BSn3Zr5 (P63/mcm, #193) by DFT (r2SCAN) -> electron-phonon coupling strength 0.35, partial λ of the lowest three phonon branches relative to λ_tot 20 %, superconducting critical temperature T_c 0.00 K, superconducting critical temperature T_c (anisotropic calculation) 0.10 K, γ (with electron-phonon mass enhancement) 14 mJ/(K² mol of formula units), D(E_F) including both spins 0.50 per eV per atom
GaO4V (C2/m, #12), temp. 300 K by DFT (r2SCAN) -> frequency ω at which the normalized cumulative κ_L of 100 nm grains reaches 50% 121 cm-1, frequency ω at which the normalized cumulative κ_L of 100 nm grains reaches 90% 480 cm-1
FrLuMo2O8 (P-3m1) by r2SCAN+U -> square root of the per-axis mean-square displacement (MSD) of Fr at 298 K 0.167 Å, square root of the per-axis mean-square displacement (MSD) of Lu at 298 K 0.109 Å, square root of the per-axis mean-square displacement (MSD) of Mo at 298 K 0.107 Å, square root of the per-axis mean-square displacement (MSD) of O at 298 K 0.174 Å
Al2As2Ba (P21/c, #14) by r2SCAN and r2SCAN+rVV10 -> static k value 17.2
Cu2HgS2Se2Si (C2, #5) by r2SCAN with spin–orbit coupling (remark: The undoped crystal's own electrons and holes change the coefficient by 10 μV/K or more up to 10¹⁸ per cm³ at 600 K and up to 10¹⁹ at 900 K, and the second set's often at heavier doping and lower temperature too. Those values, of which some even have their sign reversed, hang on the gap, and on giving electrons and holes the same relaxation time. r2SCAN usually makes a gap too narrow. HSE06 gives these bands a gap of 1.19 eV) -> undoped electrical conductivity over relaxation time at 300 K 0.00029 ×10¹⁸ per Ω m s, undoped electrical conductivity over relaxation time at 600 K 0.068 ×10¹⁸ per Ω m s, undoped electrical conductivity over relaxation time at 900 K 0.54 ×10¹⁸ per Ω m s
CaCu2S2 (P-3m1, #164) by r2SCAN with spin–orbit coupling -> S_a (undoped, 900 K) -495 uV/K, thermopower S (undoped, c direction, 900 K) -643 uV/K
Ge3O8Zn2 (C2/m, #12) by DFT (r2SCAN) -> energy above the convex hull 34 meV per atom, crystal binding energy relative to isolated atoms 4.62 eV/atom, density ρ 5.88 g cm⁻³ [expt.: Ge3O8Zn2 (ordered spinel, P4332): density 5.72 g/cm³ (X-ray density)]
CuP3Si2 (Imm2, #44), temp. 600 K by DFT (r2SCAN) -> lattice thermal conductivity along the a axis 16 W/m·K, κ_ph ∥ b 12 W/m·K, κ_ph ∥ c 10 W/m·K
Zn2NBr (Pna21), holes by r2SCAN with spin–orbit coupling -> Seebeck coefficient S at T = 300 K and doping concentration 1e+18 cm⁻³ 658 uV/K, Seebeck coefficient S at T = 300 K and doping concentration 1e+19 cm⁻³ 460 uV/K, Seebeck coefficient S at T = 300 K and doping concentration 1e+20 cm⁻³ 270 uV/K, Seebeck coefficient S at T = 300 K and doping concentration 1e+21 cm⁻³ 110 uV/K
As2HLiSr3 (Pnma, #62) by DFT (r2SCAN) -> √⟨u_a²⟩ of As at 298 K 0.092 Å, b-axis RMS displacement of As at 298 K 0.091 Å, As c-axis RMS displacement at 298 K 0.103 Å, √⟨u_a²⟩ of H at 298 K 0.163 Å, b-axis RMS displacement of H at 298 K 0.154 Å, H c-axis RMS displacement at 298 K 0.159 Å
LiSrTa2O6(OH) (Ama2), electrons by r2SCAN with spin–orbit coupling -> Seebeck coefficient S at T = 600 K and doping concentration 1e+18 cm⁻³ -541 uV/K, Seebeck coefficient S at T = 600 K and doping concentration 1e+19 cm⁻³ -343 uV/K, Seebeck coefficient S at T = 600 K and doping concentration 1e+20 cm⁻³ -149 uV/K, Seebeck coefficient S at T = 600 K and doping concentration 1e+21 cm⁻³ -42 uV/K
Mg4O5Zn (C2/m, #12) by DFT (r2SCAN) -> static k value 11.8
KCuHfS3 (Cmcm) by DFT (r2SCAN) -> square root of the per-axis mean-square displacement (MSD) of K at 298 K 0.143 Å, square root of the per-axis mean-square displacement (MSD) of Cu at 298 K 0.112 Å, square root of the per-axis mean-square displacement (MSD) of Hf at 298 K 0.088 Å, square root of the per-axis mean-square displacement (MSD) of S at 298 K 0.089 Å
Chevrel-phase CuMo3S4 (P-1, #2) by DFT (r2SCAN) -> Cu–S nearest-neighbor distance 2.29 Å, Mo–S nearest-neighbor distance 2.40 Å
AgF2 (Pbcn, #60) by r2SCAN+rVV10 (remark: without LO-TO splitting) -> highest phonon wavenumber at q = 0 (without LO–TO splitting) 450 cm-1
Y2HfS5 (Pnma) by DFT (r2SCAN) -> wavenumber of the most intense infrared band 212 cm-1, integrated intensity of the strongest infrared absorption band 1078 km/mol, ΣI_IR 4255 km/mol, largest ω_LO among the polar modes 367 cm-1
AsAuSn (C2, #5), p-type carriers by r2SCAN with spin–orbit coupling (remark: The undoped crystal's own electrons and holes change the coefficient by 10 μV/K or more up to 10¹⁹ per cm³ at 300 K, up to 10²⁰ at 600 K and up to 10²⁰ at 900 K, and the second set's often at heavier doping and lower temperature too. Those values, of which some even have their sign reversed, hang on the gap, and on giving electrons and holes the same relaxation time. r2SCAN usually makes a gap too narrow. HSE06 gives these bands a gap of 0.14 eV) -> Seebeck coefficient S at T = 900 K and doping concentration 1e+18 cm⁻³ -31 uV/K, Seebeck coefficient S at T = 900 K and doping concentration 1e+19 cm⁻³ -15 uV/K, Seebeck coefficient S at T = 900 K and doping concentration 1e+20 cm⁻³ 107 uV/K, Seebeck coefficient S at T = 900 K and doping concentration 1e+21 cm⁻³ 100 uV/K
CsH2O4P (P21, #4), conduction electrons by HSE06 with spin–orbit coupling -> Seebeck coefficient S at T = 600 K and doping concentration 1e+18 cm⁻³ -487 uV/K, Seebeck coefficient S at T = 600 K and doping concentration 1e+19 cm⁻³ -291 uV/K, Seebeck coefficient S at T = 600 K and doping concentration 1e+20 cm⁻³ -119 uV/K
AgRhSe2 (R-3m, #166), conduction electrons by r2SCAN with spin–orbit coupling (remark: The undoped crystal's own electrons and holes change the coefficient by 10 μV/K or more up to 10¹⁹ per cm³ at 600 K and up to 10²⁰ at 900 K, and the second set's often at heavier doping and lower temperature too. Those values hang on the gap, and on giving electrons and holes the same relaxation time. r2SCAN usually makes a gap too narrow. HSE06 gives these bands a gap of 0.70 eV) -> maximum power factor per unit relaxation time (PF/τ) at 300 K 13 ×10¹⁰ W/(m K² s), maximum power factor per unit relaxation time (PF/τ) at 600 K 36 ×10¹⁰ W/(m K² s), maximum power factor per unit relaxation time (PF/τ) at 900 K 68 ×10¹⁰ W/(m K² s)
HfZrGe2O8 (I-4m2), at 600 K by DFT (r2SCAN) -> lattice contribution to the thermal conductivity along a within one grain of size 100 nm 4.4 W/m·K, lattice thermal conductivity κ_L of an individual 100 nm crystallite along the b axis 4.4 W/m·K, grain-interior phonon thermal conductivity parallel to c at 100 nm grain size 4.9 W/m·K
Heusler AlNi2Ta by DFT (r2SCAN) -> highest lattice vibrational frequency 324 cm-1, phonon band centre 175 cm-1, equivalent Debye temperature for the first phonon frequency moment 335 K, max. phononic bandgap width 123 cm-1, zero-point energy correction 32.5 meV per atom, specific heat c_v at 298 K 0.286 J g⁻¹ K⁻¹ [expt.: Debye temperature 299 K (Heusler)]
Ge5SSe4 (C2/m, #12), p-type carriers by HSE06 with spin–orbit coupling -> Seebeck coefficient S at T = 600 K and doping concentration 1e+18 cm⁻³ 134 uV/K, Seebeck coefficient S at T = 600 K and doping concentration 1e+19 cm⁻³ 159 uV/K, Seebeck coefficient S at T = 600 K and doping concentration 1e+20 cm⁻³ 82 uV/K
CLuRh3 (Pm-3m, #221), p-type carriers by r2SCAN with spin–orbit coupling (remark: The undoped crystal's own electrons and holes change the coefficient by 10 μV/K or more up to 10²⁰ per cm³ at 300 K, up to 10²¹ at 600 K and up to 10²¹ at 900 K, and the second set's often at heavier doping and lower temperature too. Those values, of which some even have their sign reversed, hang on the overlap, and on giving electrons and holes the same relaxation time. r2SCAN can close a real gap. HSE06 gives these bands no gap) -> maximum power factor per unit relaxation time (PF/τ) at 300 K 17 ×10¹⁰ W/(m K² s), maximum power factor per unit relaxation time (PF/τ) at 600 K 29 ×10¹⁰ W/(m K² s), maximum power factor per unit relaxation time (PF/τ) at 900 K 32 ×10¹⁰ W/(m K² s)
Ca2CdP2 (Cmc21, #36), conduction electrons by HSE06 with spin–orbit coupling -> maximum power factor per unit relaxation time (PF/τ) at 300 K 11 ×10¹⁰ W/(m K² s), maximum power factor per unit relaxation time (PF/τ) at 600 K 29 ×10¹⁰ W/(m K² s), maximum power factor per unit relaxation time (PF/τ) at 900 K 48 ×10¹⁰ W/(m K² s)